Simulation summary

compound	case	theory	remark	vertical ionization energy [eV]	adiabatic ionization potential (cation consists of loosely bound fragments) [eV]	electron affinity at the fixed neutral geometry [eV]	EA (adiabatic) [eV]
gaseous SF4Br	name: bromotetrafluorosulfur	CCSD(T)//ωB97X-D3(BJ)	not checked against measurements; a species has a lower, rearranged form; the neutral has a lower form	10.92	8.39	2.46	4.88